transfer of one iodine atom from AlI3* to the surface, leaving AlI2*, on IrAl(110) (Al/Ir-terminated, 2.9 preadsorbed PF3/nm²), lateral cell area: 1.02 nm²; RPBE//rev-vdW-DF2 (remark: the saddle has no imaginary mode on a rigid slab; the layer rearranges into a higher form than its reference, and a lower one may exist); ETS relative to the gas-phase reactant -0.57 eV; difference in gas-referenced transition-state energy between the covered and clean surfaces (covered − clean) 1.34 eV
NiCl2(ads) → NiCl(ads) + Cl(ads) on NiSi2(111) (Si termination, I precoverage 6.1 nm⁻²), lateral cell area: 1.15 nm²; r2SCAN+rVV10//rev-vdW-DF2 (remark: the same calculation in rev-vdW-DF2 missed its lab check on clean surfaces' barriers; any barrier to entering the layer is left out; further bonds break past the saddle); ETS relative to the gas-phase reactant -2.67 eV
the reaction SiCl4* → SiCl3* + Cl* on Si-terminated NbSi2(10-12) precovered with 16.9 Nb per nm², 1.53 nm² cell; r2SCAN+rVV10//rev-vdW-DF2 (remark: the same calculation in rev-vdW-DF2 missed its lab check on clean surfaces' barriers; the surface itself rearranges; the layer rearranges into a lower form than its reference; the layer is metastable; only an estimate, as no saddle converged; a reactant or product has no intact minimum); ETS relative to the gas-phase reactant -0.87 eV; difference in gas-referenced transition-state energy between the covered and clean surfaces (covered − clean) -0.99 eV
surface reaction CH3CH2OH(ads) → CH2CH2OH(ads) + H(ads) on Cp-covered Ir(111) (1.9 Cp nm⁻²), lateral cell area: 1.61 nm²; optB88-vdW//rev-vdW-DF2 (remark: the same calculation in rev-vdW-DF2 missed its lab check on clean surfaces' barriers; the layer has a lower arrangement that the search missed; any barrier to entering the layer is left out); ETS relative to the gas-phase reactant 0.20 eV
reaction Cu(P(CH3)3)(Cp)* → Cu(P(CH3)3)* + (Cp)* on Al-terminated θ-CuAl2(001) precovered with 2.7 CH3CH(CH2)CH3 per nm², lateral cell area: 1.83 nm²; r2SCAN+rVV10//rev-vdW-DF2 (remark: the same calculation in rev-vdW-DF2 missed its lab check on clean surfaces' barriers; the saddle has no imaginary mode on a rigid slab; the surface itself rearranges; the layer rearranges into a higher form than its reference, and a lower one may exist; the search may have missed a lower arrangement of the layer); ETS relative to the gas-phase reactant -1.94 eV; difference in gas-referenced transition-state energy between the covered and clean surfaces (covered − clean) -0.21 eV
MoOCl4* → MoCl4* + O* on Mo3Si(110), Si-terminated, 5.9 CH3 nm⁻² precoverage, lateral cell area: 1.35 nm²; RPBE//rev-vdW-DF2 (remark: the layer rearranges into a higher form than its reference, and a lower one may exist); ETS relative to the gas-phase reactant 1.55 eV; difference in gas-referenced transition-state energy between the covered and clean surfaces (covered − clean) 2.74 eV
reaction RuCl2(CO)3* → RuCl2(CO)2* + CO* on Al-terminated RuAl(100) precovered with 1.9 CH3CH(CH2)CH3 per nm², lateral cell area: 1.07 nm²; optB88-vdW//rev-vdW-DF2 (remark: the same calculation in rev-vdW-DF2 missed its lab check on clean surfaces' barriers); ETS relative to the gas-phase reactant -3.74 eV; difference in gas-referenced transition-state energy between the covered and clean surfaces (covered − clean) 0.05 eV
reaction Rh(EtCp)(cod)* → Rh(cod)* + (EtCp)* on Rh(211) precovered with 11.2 H per nm², 1.78 nm² cell, cod: 1,5-cyclooctadiene; optB88-vdW//rev-vdW-DF2 (remark: the same calculation in rev-vdW-DF2 missed its lab check on clean surfaces' barriers); ETS relative to the gas-phase reactant -2.03 eV
the reaction Ru(CH2CHCH2)2(cod)* → Ru(CH2CHCH2)(cod)* + CH2CHCH2* on Ru(0001) precovered with 7.5 O per nm², 1.59 nm² cell, cod: 1,5-cyclooctadiene; optB88-vdW//rev-vdW-DF2 (remark: the same calculation in rev-vdW-DF2 missed its lab check on clean surfaces' barriers; any barrier to entering the layer is left out; the saddle is mainly another motion than the bond's breaking); ETS relative to the gas-phase reactant -0.52 eV
dissociation CH3CH2I* → CH2CH2I* + H* on the Mo(110) surface precovered with 1.1 toluene molecules per nm², lateral cell area: 1.75 nm²; r2SCAN+rVV10//rev-vdW-DF2 (remark: the same calculation in rev-vdW-DF2 missed its lab check on clean surfaces' barriers; the path may rise further; any barrier to entering the layer is left out; only an estimate, as no saddle converged; further bonds break past the saddle); ETS relative to the gas-phase reactant -1.34 eV
the reaction Ti(N(CH3)2)2Cl2* → Ti(CH3NCH2)(N(CH3)2)Cl2* + H* on Si-terminated C54-TiSi2(111) precovered with 13.9 H per nm², 1.36 nm² cell; RPBE//rev-vdW-DF2 (remark: the surface itself rearranges; may include a further rebuilding of the surface); ETS relative to the gas-phase reactant 1.98 eV
SiH4* → SiH3* + H* on F-precovered, Si-terminated tetragonal MoSi2(112) (9.7 F/nm²), lateral cell area: 1.24 nm²; rev-vdW-DF2 (remark: this method missed its lab check on clean surfaces' barriers; the barrier may be too high, as the path starts above the reactants' lowest state; the surface itself rearranges; the layer rearranges into a higher form than its reference, and a lower one may exist; may include a further rebuilding of the surface); ETS relative to the gas-phase reactant 0.77 eV; difference in gas-referenced transition-state energy between the covered and clean surfaces (covered − clean) 0.54 eV
SiHCl3(ads) → SiCl3(ads) + H(ads) on TaSi2(10-12) (Si termination, Br precoverage 7.9 nm⁻²), lateral cell area: 1.53 nm²; optB88-vdW//rev-vdW-DF2 (remark: the same calculation in rev-vdW-DF2 missed its lab check on clean surfaces' barriers; the layer has a lower arrangement that the search missed; the barrier may be too high, as the path starts above the reactants' lowest state; the surface itself rearranges; the layer rearranges into a higher form than its reference, and a lower one may exist; may include a further rebuilding of the surface); ETS relative to the gas-phase reactant 1.70 eV
the reaction WOCl4* → WCl4* + O* on Si-terminated tetragonal WSi2(112) precovered with 12.1 O per nm², 1.24 nm² cell; r2SCAN+rVV10//rev-vdW-DF2 (remark: the same calculation in rev-vdW-DF2 missed its lab check on clean surfaces' barriers; the barrier may be far too high, as the path may not begin at the reactant's lowest pose; the surface itself rearranges; the layer rearranges into a higher form than its reference, and a lower one may exist; may include a further rebuilding of the surface); ETS relative to the gas-phase reactant 0.08 eV
AlCl3* → AlCl2* + Cl* on Al/Sc-terminated Al3Sc(111) with 3.0 Cp/nm² preadsorbed, lateral cell area: 2.03 nm²; rev-vdW-DF2 (remark: this method missed its lab check on clean surfaces' barriers; the saddle has no imaginary mode on a rigid slab; the surface itself rearranges; may include a further rebuilding of the surface); ETS relative to the gas-phase reactant -1.11 eV
reaction Co(tmeda)Cl2* → Co(CH3N(CH3)CH2CHN(CH3)CH3)Cl2* + H* on Si-terminated CoSi2(111) precovered with 6.1 I per nm², 1.49 nm² cell, tmeda: tetramethylethylenediamine; RPBE//rev-vdW-DF2 (remark: the barrier may be too high, as the path starts above the reactants' lowest state; the layer rearranges into a higher form than its reference, and a lower one may exist; the search may have missed a lower arrangement of the layer); ETS relative to the gas-phase reactant 4.54 eV
the reaction AlI3* → AlI2* + I* on Al/Ni-terminated NiAl(110) precovered with 7.5 Cl per nm², 0.94 nm² cell; r2SCAN+rVV10//rev-vdW-DF2 (remark: the same calculation in rev-vdW-DF2 missed its lab check on clean surfaces' barriers; the saddle has no imaginary mode on a rigid slab; any barrier to entering the layer is left out); ETS relative to the gas-phase reactant -0.93 eV
SiCl4* → SiCl3* + Cl* on CoSi(100) (Co/Si-terminated) with 0.6 nm⁻² of preadsorbed 1,4-diisopropyl-1,4-diazabutadiene, 1.56 nm² cell, iPr-dad: 1,4-diisopropyl-1,4-diazabutadiene; r2SCAN+rVV10//rev-vdW-DF2 (remark: the same calculation in rev-vdW-DF2 missed its lab check on clean surfaces' barriers; any barrier to entering the layer is left out; DFT didn't follow the whole path; the slab's lower magnetic state isn't used); ETS relative to the gas-phase reactant -0.47 eV
the reaction NiCp(NO)* → Ni(cyclo[CCHCHCHCH])(NO)* + H* on Ni/Si-terminated NiSi(111) precovered with 2.6 Si per nm², 1.16 nm² cell; r2SCAN+rVV10//rev-vdW-DF2 (remark: the same calculation in rev-vdW-DF2 missed its lab check on clean surfaces' barriers); ETS relative to the gas-phase reactant -0.90 eV
reaction Al(CH3)2Cl* → Al(CH3)2* + Cl* on Al-terminated γ-TiAl(110) precovered with 8.8 CH3 per nm², lateral cell area: 1.37 nm²; optB88-vdW//rev-vdW-DF2 (remark: the same calculation in rev-vdW-DF2 missed its lab check on clean surfaces' barriers; the layer has a lower arrangement that the search missed; the barrier may be too high, as the path starts above the reactants' lowest state; the saddle has no imaginary mode on a rigid slab; the surface itself rearranges; counts from the reactant's rearranged layer; the top may be too high, as its layer is in a higher form than the reactant's; the search may have missed a lower arrangement of the layer; may include a further rebuilding of the surface; the layer is metastable); ETS relative to the gas-phase reactant 1.13 eV
the reaction H2* → 2 H* on Si-terminated IrSi(011) (axes b < a < c) precovered with 15.3 Si per nm², 1.57 nm² cell; r2SCAN+rVV10//rev-vdW-DF2 (remark: the same calculation in rev-vdW-DF2 missed its lab check on clean surfaces' barriers; the layer is metastable); ETS relative to the gas-phase reactant 0.54 eV
the reaction SiH3Cl* → SiH3* + Cl* on Ru/Si-terminated CsCl-type RuSi(110) precovered with 12.3 F per nm², 0.97 nm² cell; optB88-vdW//rev-vdW-DF2 (remark: the same calculation in rev-vdW-DF2 missed its lab check on clean surfaces' barriers; the layer has a lower arrangement that the search missed; the barrier may be far too high, as the path may not begin at the reactant's lowest pose; the surface itself rearranges; counts from the reactant's rearranged layer; the top may be too high, as its layer is in a higher form than the reactant's; may include a further rebuilding of the surface; only an estimate, as no saddle converged); ETS relative to the gas-phase reactant 1.06 eV
reaction Ni(dmap)2* → Ni(CH3N(CH3)CH2C(CH3)O)(dmap)* + H* on Ni(111), dmap: 1-dimethylamino-2-propoxide; RPBE//rev-vdW-DF2; ETS relative to the gas-phase reactant 0.85 eV